Computed values

SiB6 (R-3m) / DFT-PBEsol / total magnetic moment per atom: 0.07 μB per atom